Simulation summary

According to r²SCAN with HSE06 band edges, a Ca-site vacancy (VCa) in oldhamite (calcium monosulfide) has a no-phonon line energy for electron trapping by the defect in charge state -1 of 2.40 eV, a reorganisation energy λ for electron capture by a centre of charge -1 of 0.54 eV, a ⟨ħω⟩ (e⁻ capture, initial q = -1) of 32 meV, a Huang–Rhys factor (lower bound) for electron capture in the -1 charge state of 17.0, a classical NMP barrier (e⁻ capture, initial charge state -1) of 1.61 eV and a PL peak position for radiative electron capture by the -1 charge state of 1.86 eV. According to r²SCAN with HSE06 band edges, substitutional N on the O site (NO) in rhombohedral RbSmO2 in R-3m has a no-phonon line energy for electron trapping by the defect in charge state 0 of 2.55 eV, a reorganisation energy λ for electron capture by a centre of charge 0 of 1.05 eV, a ⟨ħω⟩ (e⁻ capture, initial q = 0) of 39 meV, a Huang–Rhys factor (lower bound) for electron capture in the 0 charge state of 26.8, a classical NMP barrier (e⁻ capture, initial charge state 0) of 0.53 eV and a PL peak position for radiative electron capture by the 0 charge state of 1.50 eV. At the r²SCAN+rVV10 with HSE06 band edges level, a N-site vacancy (VN) in monoclinic C6H4N4O3Zn in P21/c (position 4e, fractional coordinates 0.36, 0.02, 0.89, with the crystal's decomposition phases as atomic reservoirs) (remark: further charges may be stable) shows a formation energy (EF = Eg/2) of -0.80 eV. At the hybrid DFT (HSE06) level, cubic MgTiIrAl (111) in F-43m (top layer half a layer of Mg, then Al, from the bulk band edges) shows an E_vac − E_CBM of 1.97 eV.